First-principles data

With HSE06, we obtain for Ba2SbCl (R-3m) a theoretical band gap of 1.4 eV.
Calculations on NdYSbTe<sub>3</sub> (P4/nmm) with r²SCAN+rVV10 (remark: 4f levels left out) yield a theoretical band gap of 0.0 eV.